crystal	symmetry	system	theory	remark	result
YSc2O4(023)	Cmcm	-	r2SCAN	-	vacuum work function 3.5 eV
NbWO5	Pnma	-	r²SCAN+U	-	shear modulus 52 GPa; Young's modulus of elasticity 141 GPa
NaSnP	R-3m	-	r²SCAN+rVV10	-	mean atomic volume 24 Å^3/atom
Na2IrN	P3121	-	r2SCAN	-	theoretical smallest direct band-gap energy Eg,dir 0.40 eV
Tl3AsSe3 (thallium arsenic selenide)	R3m	(0001) slab	r²SCAN+rVV10	-	E_surf 0.3 J/m^2
Ni3Be	I4/mmm	-	r2SCAN	-	shear modulus 81 GPa; Young's modulus of elasticity 214 GPa
Zr15WO9N16	R3	-	r2SCAN	-	decomposition energy ΔEd (compound minus competing phases) 30 meV/atom
BaSr11Fe8O24	C2/m	-	r2SCAN	-	net magnetic moment μ 0.0 μB per atom
γ′-Fe2Ni2N	-	-	r2SCAN	-	E_f -0.1 eV/atom
Gd3Mg2Si3O11N	F222	-	r2SCAN	the magnetic order is undecided	net magnetic moment μ 0.2 μB per atom
Al16P8I13Br11	P1	-	HSE06	-	theoretical smallest direct band-gap energy Eg,dir 2.81 eV
Zr2Be2Cl(0001)	P63/mmc	-	r2SCAN	-	E_surf 0.6 J/m^2